Computed values

| Formula | Case | Method | ⟨r⟩ of the N–host bonds with N in the adatom position [Å] |
|---|---|---|---|
| clean GaAs(110) | reaction N (adatom) + As (top layer) → N (top layer) + As (adatom) (incorporation of an adatom), 1.35 nm² cell | r2SCAN+rVV10 | 1.82 |